Relaxed structures from a DFT study of the gas-phase protolysis SiH(N(CH3)2)3 + HCOOH → Si(N(CH3)2)3(OCHO) + H2

They can include metastable forms and fragments. Learned potentials proposed many of the starting structures.

A free molecule (7 C, 19 H, 3 N, 2 O and 1 Si atoms, singlet), relaxed in ωB97X-D3(BJ):
32
pbc="F F F"
C 2.124 -1.423 0.227
H 3.061 -0.946 -0.114
H 2.261 -2.519 0.201
H 1.951 -1.13 1.272
N 0.991 -1.035 -0.593
C 1.119 -1.427 -1.985
H 0.234 -1.105 -2.555
H 1.2 -2.525 -2.079
H 2.015 -0.979 -2.457
Si -0.047 0.244 -0.174
O 0.282 1.63 -1.125
C 1.48 2.05 -1.508
H 1.396 2.854 -2.268
O 2.54 1.642 -1.102
N 0.064 0.725 1.454
C -0.836 0.196 2.46
H -1.265 1.011 3.073
H -0.322 -0.504 3.147
H -1.668 -0.343 1.984
C 1.164 1.498 2.002
H 0.793 2.402 2.52
H 1.747 0.908 2.735
H 1.855 1.811 1.208
N -1.637 -0.155 -0.63
C -2.14 -1.511 -0.692
H -2.664 -1.697 -1.649
H -2.86 -1.721 0.124
H -1.311 -2.227 -0.607
C -2.67 0.86 -0.7
H -2.226 1.865 -0.668
H -3.245 0.776 -1.641
H -3.387 0.775 0.14
